With rev-vdW-DF2//r2SCAN+rVV10, we obtain for the reaction Hf(C2H5)* + F* + Zn(C2H5)2(g) → Hf(C2H5)2* + ZnF(C2H5)(g) at a top Hf atom (originally bonded to 6 F) on HfF4(-111) (1.78 nm² cell) (remark: not checked against measurements) a reaction energy of the ligand's uptake of 1.13 eV.
With BEEF-vdW on rescaled rev-vdW-DF2 geometries, we obtain for subsurface interstitial N under the Ru(10-11) surface (the most weakly bound atom of an adsorbed layer of 4.5 N atoms/nm² (3 per cell), with the others left on the surface, most stable site up to 2.15 Å deep) (remark: the same calculation in rev-vdW-DF2 missed its lab check on pure metals) an energy relative to N on the surface of 1.73 eV.
With binary-encounter-Bethe (BEB) theory on Hartree-Fock orbitals with an ωB97M-V threshold, we obtain for gaseous SbCl3(NMe3) (name: trichloro(trimethylamine)antimony) (remark: not checked against measurements) a total electron-impact ionization cross section at 10 eV of 0.162 Å², a total electron-impact ionization cross section at 12 eV of 0.646 Å², a total electron-impact ionization cross section at 15 eV of 2.95 Å², a total electron-impact ionization cross section at 20 eV of 8.28 Å², a total electron-impact ionization cross section at 30 eV of 15.9 Å² and a total electron-impact ionization cross section at 50 eV of 22.2 Å².
With GGA-PBEsol, we obtain for hafnium grain-boundary diffusion along the CSL Σ5 (210)[001] symmetric tilt boundary in face-centred cubic iridium (remark: the same calculation in r2SCAN missed its lab check; may depend on the cell's width) a migration barrier of the Hf interstitial or interstitialcy (along [1-20]) of 3.10 eV.
Calculations on chd* → cyclo[CH₂CHCHCHCHCH]* + H* over molybdenum (110) precovered with 2.7 CH₂CHCH₂ adsorbates per nm² (1.12 nm² cell, chd: 1,3-cyclohexadiene) with r2SCAN+rVV10//rev-vdW-DF2 (remark: the same calculation in rev-vdW-DF2 missed its lab check on clean surfaces' barriers; the layer rearranges into a higher form than its reference, and a lower one may exist; any barrier to entering the layer is left out) yield an energy of the transition state relative to the gas-phase reactant of -1.86 eV.
With TASK, we obtain for extra N atom at an interstitial site near the SiO₂/Si₃N₄ interface (1.1 Å into the amorphous SiO2 from interface 2, bonded to 1 N + 1 Si at charge +1, bonded to 3 Si at charge -3) (remark: one site in one model; a metastable level in HSE06; its depth differs with its charge; the same calculation in HSE06 missed its lab check) a transition level above valence band of amorphous Si3N4 (+1/0) of 0.00 eV.
Calculations on the reaction TiF4(g) + 37/12 SiH3CH3(g) → TiSi2(s) + 1/3 SiF3CH3(g) + 3/4 SiF4(g) + 13/4 H2(g) + 11/4 CH4(g) with ωB97M(2) with measured sublimation enthalpies and rev-vdW-DF2's formation energy of the solid (remark: the same calculation in ωB97M-V missed its lab check) yield a reaction enthalpy at 298 K of -2.89 eV.
Calculations on an O atom (bonded to 1 In and 2 Ga at 1.88 to 2.15 Å) in amorphous InGaZnO_x (In/Ga/Zn molar ratio 1/2/1) (defect-free, quenched sample 8) with r²SCAN (remark: such values missed their lab check; a learned potential made the glass) yield a quadrupole coupling C_Q of ¹⁷O of -4.15 MHz and a field-gradient asymmetry η of 0.57.
Calculations on the sulfur–carbon complex (S_N–C_N) in 2H-aluminium nitride (charge +1, Cs symmetry) with RPBE at r2SCAN's lattice yield a mean distance from C to 3 Al neighbours (for the defect's C) of 1.928 Å.
With r²SCAN, we obtain for tungsten incorporated on the zinc sublattice in ordered Mg₀.₂₅Zn₀.₇₅Se [P4̄3m] (an ordered alloy) (remark: the spin is unsure) a unpaired electrons (charge +2) of 2 and a unpaired electrons (charge -1) of 5.
With r²SCAN, we obtain for an In atom (with a share of the trapped electrons; neighbours O at 2.06, 2.15 and 2.15 Å; nearest metal In at 2.74 Å; 4.9 Å from the defect) at interstitial H (charge -1; as a hydroxyl; nearest metals Zn at 2.5 Å, In at 2.5 Å, In at 2.7 Å, In at 2.8 Å and In at 3.0 Å) in amorphous InGaZnO_x (In/Ga/Zn molar ratio 4/1/1) (remark: such values missed their lab check, which had only other elements; a learned potential made the glass; metals trap two of the electrons, and in HSE06 such forms are almost never as stable as charge +1; includes a lasting rearrangement of the glass) a quadrupole coupling C_Q of ¹¹⁵In of -344 MHz and a field-gradient asymmetry η of 0.65.
With r2SCAN+rVV10, we obtain for the ligand transfer F* + AlCl3 → Cl* + AlFCl2, which hands Cl to the added Zr atom (originally bonded to 6 F) on β-ZrF4(100) with one added ZrF4 unit (1.54 nm² cell) (remark: this method missed its lab check on barriers; a lower path may exist) an activation barrier (from the adsorbed state) of 0.77 eV, a transition-state energy (relative to the separated reactants) of -1.22 eV, a reverse barrier (from the adsorbed products) of 0.17 eV and an overall barrier (largest rise from any state to a later one, desorption included) of 2.06 eV.